In2BiSbTe4 (C2/m)
functional: PET-MAD-S 1.6 (machine-learned potential)
formation energy: -0.27 eV per atom

Al2LuLaO6 (R32), biaxial ε_∥ = +2%, (0001) plane
functional: PBE
volume: 11.0 Å³ per atom

Janus SnSSe (P3m1), +1.5% biaxial strain in the (0001) plane, other dimensions held
functional: PBE+D3(BJ)
lowest optical phonon at the zone centre (negative if imaginary): 139.4 cm⁻¹

CdZnBe10O12 (P1), biaxial ε_∥ = +2%, (010) plane
functional: HSE06@PBE
computed band gap: 4.81 eV